Simulation summary

dissociation of Si2Cl6* into SiCl2SiCl3* and Cl* on the Si-terminated (112) surface of tetragonal MoSi2 precovered with 6.5 Cl atoms/nm², 1.24 nm² of surface per periodic cell by harmonic transition-state theory on RPBE//rev-vdW-DF2 (remark: the surface itself rearranges; the saddle has no imaginary mode on a rigid slab; the layer rearranges into a higher form than its reference, and a lower one may exist; may include a further rebuilding of the surface; the barrier may be too low, as DFT didn't follow the whole path; may be too fast, as any rise to the separated fragments isn't counted; the reactant is unbound in this method, so this means little) → log10 of the forward rate constant in s⁻¹ (200 °C) -12.9, log10 of the forward rate constant in s⁻¹ (300 °C) -8.4, log10 of the forward rate constant in s⁻¹ (400 °C) -5.2
the gas-phase oxidative addition IrH(CO)3 + CH4 → IrH2(CH3)(CO)3 by PW6B95-D3(BJ)//ωB97X-D3(BJ) (remark: the same calculation in ωB97M-V missed its lab check on activation energies) → activation enthalpy at 298 K (from separated reactants, singlet path) 108.4 kJ/mol
C-type Y2O3, silicon–silicon defect pair (Si_Y–Si_Y), charge +1, spin 1/2, on the Y site with 6 O at a mean 2.28 Å and the Y site with 6 O at a mean 2.28 Å, about C1 symmetry, nucleus: Si with 4 O at 1.65 to 1.70 Å, part of the defect, 3.63 Å from the atom with the most spin by DD-PBE0 on HSE06 geometries (remark: this charge is never the stable one; the isotropic part lacks core polarization) → isotropic ²⁹Si hyperfine coupling a -1.65 MHz, axial ²⁹Si hyperfine coupling b (A∥ = a + 2b) -0.16 MHz
amorphous Ga-Zn oxide (Ga:Zn = 5:1), O atom (bonded to 2 Ga and 1 Zn; 3.56 Å from the defect) at an O vacancy (charge 0; the missing O was bonded to 3 Ga; nearest metals Ga at 1.6 Å, Ga at 1.7 Å, Ga at 2.1 Å, Zn at 2.8 Å and Ga at 3.0 Å) by r2SCAN (remark: not checked against measurements; a learned potential made the glass; with the core hole its sign may differ) → initial-state O 1s binding-energy shift (relative to its element's mean in the defect-free film) 0.34 eV, initial-state O 1s binding-energy shift (relative to the same atom without the defect) -0.01 eV
the reaction NiCp(NO)(g) + 6/5 SiH3Cl(g) → NiSi(s) + 4/5 CpH(g) + 1/5 SiCl2(g) + CO(g) + 4/5 HCl(g) + NH3(g) by ωB97M-V with measured sublimation enthalpies and rev-vdW-DF2's formation energy of the solid (remark: this method missed its lab check) → reaction enthalpy at 298 K -3.75 eV
splitting of adsorbed Rh(acac)(CO)2 into Rh(CH3C(O)CHC(CH2)O)(CO)2* and H* on Rh(211) with a preadsorbed CO density of 7.3 per nm², 1.78 nm² cell, acac: acetylacetonate by rev-vdW-DF2 (remark: the barrier may be too high, as the path starts above the reactants' lowest state) → C-H distance in the transition state (breaking bond) 1.50 Å, magnitude of the transition state's imaginary frequency (rigid slab) 663 cm-1, net Bader charge on the adsorbate in the transition state -0.18 e, zero-point correction to the forward barrier -0.12 eV
a-SiO2 with 4.1 F/nm², ligand transfer F* + SiHCl(CH3)2 → H* + SiFCl(CH3)2, which hands H to a top Si atom (originally bonded to 3 O and 1 F), simulation cell with a 1.45 nm² cross-section parallel to the surface by transition-state theory on HSE06-D3(BJ)//r2SCAN+rVV10 (remark: r2SCAN+rVV10 missed its lab check on barriers; one patch of a glass that a learned potential made; the surface is metastable, as it has a lower form) → log10 of the rate of crossing the barrier in s⁻¹ (from the gas at 1 Torr, per free site, 150 °C) -16.3, log10 of the rate of crossing the barrier in s⁻¹ (from the gas at 1 Torr, per free site, 250 °C) -13.1, log10 of the rate of crossing the barrier in s⁻¹ (from the gas at 1 Torr, per free site, 350 °C) -10.9, log10 of the rate constant of crossing the barrier in s⁻¹ (from the adsorbed state, 150 °C) -10.4, log10 of the rate constant of crossing the barrier in s⁻¹ (from the adsorbed state, 250 °C) -6.1, log10 of the rate constant of crossing the barrier in s⁻¹ (from the adsorbed state, 350 °C) -3.2
a single Hf adatom on bare ZrN(100) by r2SCAN+rVV10 (remark: the program warned about an electronic state) → distance to the nearest N atom (at the easiest hop's saddle) 2.08 Å, height above the clean surface's outermost atom (at the easiest hop's saddle) 1.82 Å, Bader charge (at the easiest hop's saddle) 0.57 e, magnitude of its Hirshfeld spin moment (at the easiest hop's saddle) 0.00 μB
HfSSe-on-GaSe bilayer, AbbA CaB stacked, with the HfSSe layer ordered S-Hf-Se upward, sites labeled bottom to top, uppercase for anions and lowercase for cations, strained to the same lattice parameter by optB86b-vdW (remark: not checked against measurements) → electrostatic potential step (vacuum above minus below) -6.6 mV, interlayer shear mode of rigid layers 10.8 cm-1, interlayer breathing mode of rigid layers 26.0 cm-1
fluorinated wurtzite ZnO(10-10), with 11.9 F per nm², etch step HBr(g) → Br (on 2 Zn) + H (on 1 O), with the surface's O-Zn formed, and F-Zn and O-Zn parted (HBr splitting its H-Br bond, starting over Zn and O), 1.34 nm² cell by r2SCAN+rVV10 (remark: the surface is metastable, as it has a lower form) → zero-point correction to the adsorption energy before reaction 0.04 eV, zero-point correction to the reaction energy (from the separated reactants to the product) 0.15 eV
hydroxylated m-HfO2(001) with 7.6 bridging OH/nm², band of the bend of OH bonded to two Hf (the 2nd highest in wavenumber of 4 such; one mode per cell) at the reacting site after the step O-H* + MoO2Cl2 → O-MoO2Cl* + HCl, cell covering 1.1 square nanometres by r2SCAN+rVV10 (remark: not checked against measurements; the product may have lower forms) → infrared intensity (per cell, field normal to the surface) 0.3 km/mol
MgAl2O4 spinel, cadmium-for-magnesium substitution (Cd_Mg), optimal growth conditions for doping, Cd at 0 eV and Mg at -3.73 eV on a chemical-potential scale where the pure elements are 0 by r2SCAN with HSE06 band edges + a polaron self-interaction correction (remark: not checked against measurements) → formation energy with Fermi level at valence band top (charge +1) -0.51 eV
Si substituting for W in amorphous W64B20N16, site-averaged by RPBE on r2SCAN geometries (remark: not checked against measurements; a learned potential made the glass) → substitution energy (against bulk Si and bulk W) 0.40 eV
YAG (Y3Al5O12), iridium-for-aluminum substitution (Ir_Al), Wyckoff 16a site, 6-fold coordinated by O, mean neighbour distance 1.92 Å by HSE06 (remark: spin-orbit coupling matters here, and is left out; less sure for a partly filled d or f shell; the carriers may be the host's own; a charge may not be stable; the host's gap may be too narrow) → transition level above valence band (+3/+2) 0.35 eV, transition level below conduction band (+3/+2) 5.93 eV, transition level above valence band (-2/-4) 5.86 eV, transition level below conduction band (-2/-4) 0.42 eV
a-InGaZnO (In:Ga:Zn = 1:4:1), 12 In atoms, melt-quench model no. 3, without defects by r2SCAN (remark: not checked against measurements; a learned potential made the glass) → standard deviation over atoms of the initial-state In 1s shift 0.25 eV, lowest initial-state In 1s binding-energy shift (relative to their mean) -0.44 eV, highest initial-state In 1s binding-energy shift (relative to their mean) 0.37 eV
one O atom on free-standing monolayer 1H-MoS2 with one S vacancy in the upper face by rev-vdW-DF2 on r2SCAN+rVV10 geometries (remark: r2SCAN+rVV10 missed the one such barrier measured; bonds of the sheet break open; the guest pulls one of the sheet's atoms from its place; assumes that the spin changes freely; partly strain, at r2SCAN+rVV10's lattice constant) → barrier to pass through the sheet from where it lands (from above) 6.18 eV, barrier to pass through the sheet from where it lands (from below) 2.63 eV